Calculated properties

At the an optimally tuned hybrid (PBE-based, with a spin-orbit correction) level, cubic ordered CsIn0.5Ga0.5Br3 (#225) shows a calculated smallest vertical gap minus fundamental gap at the optimally tuned hybrid level of 0.79 eV.
According to an optimally tuned hybrid (PBE-based, with a spin-orbit correction), monoclinic Bi2ScS4Br (#12) has a calculated smallest vertical gap minus fundamental gap at the optimally tuned hybrid level of 0.00 eV.
At the an optimally tuned hybrid (PBE-based, with a spin-orbit correction) level, orthorhombic yttrium orthoaluminate (YAlO3) (#62) shows a calculated smallest vertical gap minus fundamental gap at the optimally tuned hybrid level of 0.00 eV.
According to an optimally tuned hybrid (PBE-based, with a spin-orbit correction), tetragonal NaCuTe (#129) has a calculated smallest vertical gap minus fundamental gap at the optimally tuned hybrid level of 0.00 eV.